Computed values

According to DFT-PBEsol, MnSn4Te5 (I4) has a maximum spin magnetic moment on a single atom of 4.157 μB.
At the DFT-r2SCAN level, a neutral Mg vacancy defect (VMg) in Mg2GeO4 (magnesium orthogermanate) (#55) (28-atom simulation cell) (remark: doubtful: this method may have relaxed the cell to another structure than the given one) shows a maximum spin magnetic moment on a single atom of 0.602 μB.
According to r2SCAN+D4, a neutral As vacancy (site 4 of 4) in Al2PAs (P3m1) (64-atom cell) has a maximum spin magnetic moment on a single atom of 0.093 μB.
At the DFT (LDA) level, In substituting for Zr (InZr) in polar orthorhombic zirconium(IV) oxide (on 1 of 8 sublattice sites) (remark: doubtful: the cell may not be fully relaxed) shows a maximum spin magnetic moment on a single atom of 0.134 μB.
At the DFT-r2SCAN level, Li substituting for Pb (LiPb) (site 2 of 3) in Pb3TiO5 (#4) (on 1 of 12 sublattice sites) (remark: doubtful: the result may have an error that comes from the set-up or the analysis) shows a maximum spin magnetic moment on a single atom of 0.189 μB.
According to DFT-r2SCAN, a film, in (110) orientation, of CrZn4 (t_film ≈ 13 Å, surface ∥ parent {210}_cubic) (remark: doubtful: the result may have an error that comes from the set-up or the analysis) has a maximum spin magnetic moment on a single atom of 3.635 μB.
At the DFT-HSE06 level, P substituting for N (PN) in Ba3NiN2O (#123) (on 1 of 8 sublattice sites) (remark: doubtful) shows a maximum spin magnetic moment on a single atom of 1.205 μB.
At the MS-B86bl level, AgCoF4 (#65) (remark: not the ground state) shows a maximum spin magnetic moment on a single atom of 3.105 μB.
At the DFT-PBEsol level, the (110) surface of xenotime-type holmium(III) arsenate (7.5-Å-thick slab) shows a maximum spin magnetic moment on a single atom of 3.879 μB.
At the DFT-HSE06 level, Li6FeCl8 (#225) shows a maximum spin magnetic moment on a single atom of 3.650 μB.
According to DFT-PBEsol, the (11-20) surface of RbMnVBr6 (#149) (6.7-Å-thick slab) has a maximum spin magnetic moment on a single atom of 4.295 μB.
According to DFT-HSE06, RbTiSe2 (#15) has a maximum spin magnetic moment on a single atom of 0.881 μB.
According to r2SCAN+rVV10, Fe substituting for Ge (FeGe) in rhombohedral germanium(II) telluride (12.5% Fe doping) has a maximum spin magnetic moment on a single atom of 3.380 μB.
At the DFT-r2SCAN level, the (101) surface of CsCo2S2 (I4/mmm) (7.1 Å film) shows a maximum spin magnetic moment on a single atom of 2.205 μB.
According to DFT-PBEsol, a two-dimensional crystal of CuV2F12 has a maximum spin magnetic moment on a single atom of 0.715 μB.
According to DFT-HSE06, Sb substituting for Te (SbTe) in CsRbHgTe (#216) (on 1 of 8 sublattice sites) (remark: doubtful: differences from other cells or methods may come from unequal k-meshes, smearings or other settings) has a maximum spin magnetic moment on a single atom of 0.449 μB.
According to PBEsol+SOC, the (11-20) surface of Eu2H3Br (#164) (4.0-Å-thick slab) has a maximum spin magnetic moment on a single atom of 6.611 μB and a magnitude of the largest atomic orbital magnetic moment of 0.148 μB.
At the r2SCAN+rVV10 level, La6Ni2In2SbS13 (#143) (remark: not the ground state) shows a maximum spin magnetic moment on a single atom of 1.410 μB.
At the DFT-PBEsol level, a (100) film of CaVO3 (about 8 Å thick, with Se for the outermost O) shows a maximum spin magnetic moment on a single atom of 1.069 μB.
According to PBEsol+SOC, the (001) surface of UPO4Cl (#63) (3.5-Å-thick slab) (remark: doubtful: differences from other cells or methods may come from unequal k-meshes, smearings or other settings) has a maximum spin magnetic moment on a single atom of 1.612 μB and a magnitude of the largest atomic orbital magnetic moment of 2.531 μB.
According to HISS, the (11-20) surface of ilmenite-type nickel titanium trioxide (10.0-Å-thick slab) (remark: not the ground state) has a maximum spin magnetic moment on a single atom of 1.773 μB.
According to DFT-r2SCAN, Ta substituting for Te (TaTe) in Fr4TeO5 (#79) (on 1 of 4 sublattice sites) (remark: doubtful: the cell's symmetry or starting geometry may have kept it from a lower structure) has a maximum spin magnetic moment on a single atom of 0.257 μB.
According to rVV10+SOC, a two-dimensional crystal of GdTe3 (gadolinium tritelluride) (#63) (1 layer thick) has a maximum spin magnetic moment on a single atom of 6.707 μB and a magnitude of the largest atomic orbital magnetic moment of 0.102 μB.
According to DFT-PBEsol, Cs2CaMnF6 (#225) has a maximum spin magnetic moment on a single atom of 4.368 μB.
At the HISS level, the (11-20) surface of HCoOCl (#186) (8.2-Å-thick slab) shows a maximum spin magnetic moment on a single atom of 2.708 μB.
According to DFT-HSE06, the (11-20) surface of BaOsCoO6 (P312) (5.1 Å film) has a maximum spin magnetic moment on a single atom of 2.789 μB.
At the DFT-r2SCAN level, LiAc2FeO6 (Fm-3m) (remark: not the ground state) shows a maximum spin magnetic moment on a single atom of 2.465 μB.
According to DFT-r2SCAN, Y6IrO12 (#148) has a maximum spin magnetic moment on a single atom of 1.667 μB.
According to DFT-HSE06, Te substituting for Cl (TeCl) (site 2 of 2) in Rb4AuICl2 (#10) (on 1 of 8 sublattice sites) (remark: doubtful) has a maximum spin magnetic moment on a single atom of 0.778 μB.
At the DFT (LDA) level, β-Mn3Al9Si (remark: doubtful: the moment doesn't fit the electron count, so bands are partly filled on this k-mesh) shows a maximum spin magnetic moment on a single atom of 0.885 μB.
According to DFT-PBEsol, Cd substituting for Li (CdLi) in Li2MnBr4 (#65) (on 1 of 8 sublattice sites) has a maximum spin magnetic moment on a single atom of 4.408 μB.
According to r2SCAN+rVV10, the (110) surface of FrRbMnF6 (#216) (12.5-Å-thick slab) has a maximum spin magnetic moment on a single atom of 2.564 μB.